First-principles data

r²SCAN run on Ag3Li2KO6 (space group C2/m) (remark: doubtful) finished: reciprocal of the direction-averaged inverse hole effective mass = 3.724 m₀